{"compound": "polar orthorhombic (Pca21) HfO2 with Sc on 3.12% of the cation sites and P on 3.12% of the cation sites", "system": "stress-free, one quasi-random Hf30ScPO64 cell, uniform polarization reversal through the tetragonal structure", "method": "r2SCAN+rVV10", "remark": "not checked against measurements; the tetragonal structure is distorted", "switching barrier Eb [meV per formula unit]": 52.2, "ΔE between final and initial polarization states, E_final − E_initial, with dopants kept on their original sites [meV per formula unit]": 1.6, "½ΔP on switching, c-axis component [μC/cm2]": 48.5}
{"compound": "breaking of the Hf-O bond in a cluster model of HfO₂, Hf(OH)₃-OHf(OH)₃, on reaction with H₃PO₄ in the aqueous phase", "system": "no further explicit waters, etchant at 1 mol/L, a path on which the metal first binds the new group", "method": "ωB97M-V/SMD//B3LYP-D4", "remark": "this method missed its lab check; the change with temperature is unreliable; the metal has fewer neighbors than in many solids, so may react far more easily than its film; the metal may hold too few waters; ωB97M-V's barriers on metals are below measured ones; forms with a further bridge, which can be much lower, were left out", "Gibbs free energy barrier at 80 °C (largest rise from the reactants or any preceding minimum, including off-path minima) [kJ mol⁻¹]": 65.6, "log10(k_Eyring/s⁻¹) per bond at 80 °C with 1 mol/L etchant": 3.2, "Gibbs free energy barrier at 160 °C (largest rise from the reactants or any preceding minimum, including off-path minima) [kJ mol⁻¹]": 67.1, "log10(k_Eyring/s⁻¹) per bond at 160 °C with 1 mol/L etchant": 4.9}
{"compound": "Si-Ge bond oxidation by H₂O₂ + F⁻ (aqueous, SiGe cluster model Si(OH)₃-GeH₃)", "system": "3 additional explicit water molecules, 1 M preassociated etchant, stepwise oxidation", "method": "ωB97M-V/SMD//B3LYP-D4", "remark": "this method missed its lab check; ωB97M-V's barriers for Ge and SiGe are far above those from measured etch rates", "ΔG‡(25 °C, largest rise from reactants or any earlier minimum) [kJ mol⁻¹]": 49.2, "log10 k (Eyring, per bond, k in s⁻¹, 25 °C, 1 M preassociated etchant)": 4.2}
{"compound": "Al₈SbAs₇", "space_group": "F4̄3m, no. 216", "system": "Ar in an interstitial position, atomically ordered alloy", "method": "HSE", "remark": "a lower state may be missing; this method missed its lab check", "only thermodynamically stable charge state [e]": 0.00}
{"compound": "Ru(0001) (clean surface)", "system": "C atom (in C13H17HfO; bonded to 3 H and C; C-C 1.49 Å) of reacted Hf(MeCp)2Me(OMe) (split into C13H17HfO (on Ru) and CH3 (on Ru)), adsorption density 0.63 nm⁻²", "method": "r2SCAN ΔSCF on r2SCAN+rVV10 geometries", "remark": "not checked against measurements; other products may be lower", "core-level C 1s binding-energy shift (relative to C bonded to 3 H and C in gaseous Hf(MeCp)2Me(OMe), after adding the adsorbate-free surface's work function) [eV]": -0.50}
{"compound": "reaction Al(CH3CH(CH2)CH3)(iPr-amd)* → Al(CH3CH(CH2)CH3)* + iPr-amd* on Al/Cu-terminated η2-CuAl(001) (axes b < c < a)", "system": "iPr-amd: N,N'-diisopropylacetamidinate", "method": "rev-vdW-DF2", "aluminum-nitrogen distance in the activated complex (bond being broken) [Å]": 2.57, "magnitude of the TS imaginary frequency with the slab atoms held fixed [cm-1]": 63, "q_ads(TS), net Bader charge [e]": -0.39, "ZPE difference between transition state and initial state [eV]": 0.01}
{"compound": "amorphous Ga-Zn oxide (Ga:Zn = 2:1)", "system": "O atom (of a hydroxyl; neighbours Zn at 1.98 Å (which has 3 O), Zn at 2.00 Å (4 O); H at 0.977 Å; 0.98 Å from the defect) at interstitial H (charge -1; as a hydroxyl; nearest metals Zn at 2.2 Å, Zn at 2.5 Å, Ga at 2.5 Å, Ga at 2.7 Å and Ga at 2.7 Å)", "method": "LAK ΔSCF on r2SCAN geometries", "remark": "a learned potential made the glass; the structure isn't a minimum in HSE06; metals trap two of the electrons; includes a lasting rearrangement of the glass; without the cell's charged background, about 0.2 eV higher per unit of positive charge", "ΔEB(O 1s) with respect to the pristine-film O average [eV]": 0.43}
{"compound": "gas-phase oxidative addition of CH₃OH to Pt(CH₃)₂(CO)₂ to form PtH(CH₃O)(CH₃)₂(CO)₂", "method": "ωB97X-D3(BJ)", "remark": "the path may end in a higher isomer of the product", "entropy change of the reaction at 298 K and 1 bar [J/(mol K)]": -171.6, "ZPE correction to ΔH_rxn [kJ mol⁻¹]": 0.9}
{"compound": "vacant arsenic site near the boundary between the HfO₂ overlayer and indium-terminated InAs(001)", "system": "at 1.9 Å into InAs off interface 1, the cation-terminated InAs (001) upper face bordering HfO₂, with bonds to 4 In", "method": "HISS", "remark": "one site in one model; a metastable level in HSE06; the same calculation in HSE06 missed its lab check", "E(+3/+2) − EV, with EV of InAs [eV]": 0.47}
{"compound": "substrate-free cubic CeO₂ film (Fm-3m fluorite phase, (110) orientation, 8 cation layers)", "system": "with 1 × (3 O → 2 N) substitution on each surface per 42 Å² cell", "method": "one-shot HSE06 on r2SCAN+rVV10 orbitals and geometries", "remark": "not checked against measurements; one-shot gaps come out too wide in this compound; the k-mesh can miss a band edge", "χ (bulk CBM, two-surface average) [eV]": 0.93}
{"compound": "amorphous SiO₂ surface with 1.4 free OH/nm²", "system": "etch step (*O)3Si(OH) + HF(g) + NH3(g) → (*O)2SiF(OH) + *OH + NH3(g) (HF breaking the Si-O back bond, with NH3 as the proton's relay), reaction site: Si, initial bonds to O: 1.62, 1.63, 1.65 and 1.66 Å, bond broken: 1.66 Å, cell area: 1.45 nm²", "method": "rev-vdW-DF2//r2SCAN+rVV10", "remark": "r2SCAN+rVV10 missed its lab check on barriers; a higher saddle may lie on the way; one patch of a glass that a learned potential made; one site of one small amorphous model; the saddle covers only a later part of the step; the saddle covers only part of the step; the saddle may be that of another motion; the surface is metastable, as it has a lower form", "reverse activation energy relative to the adsorbed products [eV]": 1.07}
{"compound": "reaction Ni(iPr-amd)2* → Ni(CH3CH(CH2)NC(CH3)NCH(CH3)CH3)(iPr-amd)* + H* on Ni/Si-terminated NiSi(010) (axes b < a < c)", "system": "iPr-amd: N,N'-diisopropylacetamidinate", "method": "rev-vdW-DF2", "remark": "this method puts whole depositions too far uphill; the surface itself rearranges", "energy of reaction with all species adsorbed separately [eV]": -1.53}
{"compound": "wz-Al₀.₇₅Sc₀.₂₅N with O impurities on 6.25% of anion lattice sites, compensated by vacancies on 2.08% of cation lattice sites", "system": "(0001) epitaxial film, biaxial strain of -3%, alloy modelled by one Al₃₅Sc₁₂N₄₅O₃ SQS, spatially uniform P reversal passing through hexagonal BN-like layers", "method": "r2SCAN+rVV10", "transition-state cell volume normalised by the number of cation sites [Å3]": 19.71, "transition-state c/a ratio": 1.492, "theoretical band gap (at the transition state) [eV]": 2.4}
{"compound": "amorphous In-Zn-O with In:Zn = 2:1", "system": "O atom (bonded to 3 In and 1 Zn; 2.73 Å from the defect) at an O vacancy holding two H (charge +2; as one H on metal and a hydroxyl; the missing O was bonded to 4 In; nearest metals In at 1.9 Å, In at 2.4 Å, In at 2.5 Å, In at 2.9 Å and Zn at 3.5 Å)", "method": "r²SCAN", "remark": "not checked against measurements; a learned potential made the glass; without the cell's charged background, about 0.2 eV higher per unit of positive charge; with the core hole its sign may differ", "initial-state contribution to the O 1s binding energy shift from the average over O atoms in the defect-free film [eV]": 0.30, "defect-induced initial-state shift in the O 1s binding energy of the same atom [eV]": 0.55}
{"compound": "Ir(111) (clean)", "system": "band of the Si-H stretch of SiH bonded to three Ir (one mode per cell) at the reacting site after the step SiH3* → SiH2* + H* (earlier: SiH4 dissociates at its bond to H), simulation cell of 1.0 nm²", "method": "r2SCAN+rVV10", "remark": "one H had left the Si atom beforehand, which the equation doesn't show; the product may have lower forms", "average bond length for the stretching mode [Å]": 1.481, "longitudinal interatomic force constant (Cartesian IFC) of the bond [eV/Å²]": 17.5}
{"compound": "near-interfacial V_O (Cl added) in Si₄O₅N₂/Si(001)", "system": "a-Si₄O₅N₂ side of interface 1, d = 0.3 Å", "method": "HISS", "remark": "one site in one model; its depth differs with its charge; not checked against measurements", "passivation energy E_pass vs. molecular Cl₂ (EF = Ev + Eg/2 of Si, exothermic if negative) [eV]": -0.80, "energy of passivation by HCl with elimination of 1/2 H₂ (EF midway between the Si VBM and CBM, negative if exothermic) [eV]": 0.22}
{"compound": "Sr in place of Hf paired with a vacancy of O at the 180° domain wall on (100) in polar orthorhombic (Pca21) Hf0.5Zr0.5O2", "system": "with the tetragonal pattern reversed and the polar layers in register, cations ordered in planes that alternate along c, charge 0, defect at (0, 0, 0) and (0.25, -0.25, 0.25) of the non-polar parent's cell, 3-fold O site, one defect per 51 Å² of wall, wall moving with oxygen crossing the cation plane", "method": "PBEsol on r2SCAN+rVV10 geometries", "remark": "not checked against measurements; the wall slides freely from some places; a well on the path isn't counted", "maximum cumulative energy rise as the domain wall passes the defect, easier direction [eV]": 1.287, "largest overall uphill energy for the domain wall to get past the defect, harder of the two directions [eV]": 1.295}
{"compound": "germanium-I", "system": "substitutional Hg, at the measured lattice, charge 0, spin 1, about C3v symmetry, nucleus: Ge with 3 Ge at 2.42 to 2.44 Å and 1 Hg at 2.57 Å, 2.57 Å from the atom with the most spin, mean of 3 alike", "method": "PBEsol on HSE06 geometries", "remark": "the ground state is unsure; probably depends on the cell's size; sensitive to the k-mesh", "integrated spin magnetization in the atom's Voronoi volume [electrons]": 0.122}
{"compound": "bare β-Ga2O3(010)", "system": "reaction GaCl3(NMe3)* + NMe3(g) → GaCl3(NMe3)2* at a top Ga atom (originally bonded to 3 O), 1.37 nm² cell", "method": "ωB97M-V//r2SCAN+rVV10", "remark": "not checked against measurements; a state may be metastable; the surface is metastable, as it has a lower form", "ΔE_rxn for the ligand-uptake step [eV]": -0.29}
{"compound": "amorphous mixed oxide of indium, gallium and zinc in the atomic proportions 1:4:1", "system": "Ga atom (neighbours O at 1.85, 1.95, 1.97 and 2.22 Å; H at 1.57 Å; nearest metal Ga at 3.10 Å; 1.57 Å from the defect) at interstitial H (charge -1; as H on metal; nearest metals Ga at 1.6 Å, Zn at 2.4 Å, Ga at 2.8 Å, Zn at 2.9 Å and Ga at 3.0 Å)", "method": "HSE06 on r2SCAN geometries", "remark": "such values missed their lab check; a learned potential made the glass; usually not the lowest form at this charge", "⁷¹Ga quadrupolar coupling constant C_Q [MHz]": -27.2, "η (EFG)": 0.35}
{"compound": "amorphous Si3N4 with 4.3 NH2 and 4.3 NH per nm²", "system": "reaction NH2* + H2S → SH* + NH3 (surface group's replacement), 1.16 nm² cell", "method": "HSE06-D3(BJ)//r2SCAN+rVV10", "remark": "not checked against measurements; includes a rearrangement after desorption; its edge-sharing tetrahedra may be unusually reactive; one patch of a glass that a learned potential made; the by-product is still bonded", "ΔE for desorption of the volatile product [eV]": -0.31}
{"compound": "hexagonal lanthanum oxide", "system": "complex of a substitutional Y impurity at the La site and a substitutional Si impurity at the La site, charge +1, C1 but nearly Cs symmetry, local vibrational mode: the 3rd highest of 4, mainly a stretch of O-Si", "method": "r²SCAN", "modal KE fraction (O neighbour, 1.67 Å from defect Si)": 0.64, "kinetic energy distribution (KED) fraction for the Si atom in the defect": 0.18, "fractional contribution to the mode's kinetic energy from the larger contributor of 2 oxygen atoms 1.66 Å from the defect's silicon": 0.07, "modal KE fraction (O neighbour, 1.64 Å from defect Si)": 0.07, "fractional contribution to the mode's kinetic energy from the smaller contributor of 2 oxygen atoms 1.66 Å from the defect's silicon": 0.04}
{"compound": "c-silicon", "system": "complex of substitutional Zn and substitutional Pt, charge -1, spin 1/2, about Cs symmetry, nucleus: Zn with 3 Si at 2.35 to 2.37 Å and 1 Pt at 2.54 Å, part of the defect, 2.54 Å from the atom with the most spin", "method": "PBEsol on HSE06 geometries", "remark": "sensitive to the k-mesh", "⁶⁷Zn electric quadrupole coupling e²qQ/h [MHz]": 32.6, "integrated spin magnetization in the atom's Voronoi volume [electrons]": 0.013}
{"compound": "bare AlN(10-10)", "system": "ordered monolayer of the thiol C6H6S (R-SH → RS* + H*, R = phenyl, H* on a surface anion), 2.59 molecules per nm², 2 per cell", "method": "rev-vdW-DF2", "remark": "this kind of calculation missed its lab check; such tilts were far too large", "tail tilt ⟨θ⟩ from the surface normal [deg]": 75.5}